Calculated properties

Crystal, Symmetry, Case, Method, Remark, Result
MnGa4, Im-3m, +1.2% biaxial strain in the (001) plane, r²SCAN, doubtful, "near-Fermi-level density of states (DOS, window half-width ≈ 0.4 eV) 0.243 states/eV per atom; E_strained − E_unstrained 2.733 meV/atom"
monoclinic Hf₃CN₂, No. 11, -, PET-OMAD-S (machine-learned potential), -, ΔH_f -1.70 eV per atom
As2Sn2O7, Fd-3m, -, GGA-PBEsol, doubtful, electron band mass 0.39 m₀
trigonal ordered Hf₀.₅Zr₀.₅S₀.₅Se₁.₅, No. 156, under biaxial strain of -1.5% in the (0001) plane, PBE+D3(BJ), -, mean atomic volume 23.1 Å³ per atom
tetragonal AgBiGe₂P₄, No. 82, under biaxial strain of +1% in the (001) plane, PBEsol+D3(BJ), -, "near-Fermi-level density of states (DOS, window half-width ≈ 0.2 eV) 0.167 states/eV per atom"
tetragonal PbSn₄S₅, No. 139, uniaxial strain ∥ [110]: +2%, DFT-LDA, -, E_strained − E_unstrained 4.677 meV/atom; σ_uniaxial (tensile > 0) 3.004 GPa
trigonal ordered Mg₀.₂₅Zn₀.₇₅O, No. 156, -, GGA-PBE, -, mean atomic volume 12.4 Å³ per atom
GeSb2STe3, -, "sheet, +3% uniaxial strain in its plane, at right angles to a shortest lattice vector, other dimensions held", GGA-PBEsol, -, electron band mass 0.14 m₀
Gd3Pt8Sn3, Pnnm, -, PBE+U, -, ΔH_f -0.82 eV per atom
rhombohedral ordered InTe₀.₂₅Se₀.₂₅S₀.₅, No. 160, strained +3.38% in shear between [1-100] and [0001], DFT-LDA, -, E_strained − E_unstrained 1.054 meV/atom; shear stress component 0.332 GPa
rorisite (CaFCl), -, under biaxial strain of +3.6% in the (100) plane, r²SCAN, doubtful, hole conductivity effective mass (directional harmonic mean) 1.611 m₀
CrWN2, P3m1, P3m1 order with 6% unlike pairs, MACE-MPA-0 (machine-learned potential), -, mean atomic volume 9.2 Å³ per atom
orthorhombic ordered Sc₀.₆₂₅In₀.₃₇₅N, No. 25, -, r²SCAN, -, calculated VBM–CBM gap 1.33 eV
CsKCl2, R-3m, +0.5% biaxial strain in the (0001) plane, GGA-PBEsol, -, lowest zone-centre optic mode frequency (negative when imaginary) 68.54 cm⁻¹; ε_∞ (isotropic average) 2.466; directionally averaged long-wavelength refractive index 1.571; n_e − n_o 0.006
orthorhombic ordered Hf₀.₅Ti₁.₅N, No. 38, uniaxial strain ∥ [010]: -0.5%, GGA-PBEsol, -, mean atomic volume 12.8 Å³ per atom
InTe, -, 2D sheet, PBEsol+D3(BJ)+SOC, -, electron affinity 3.77 eV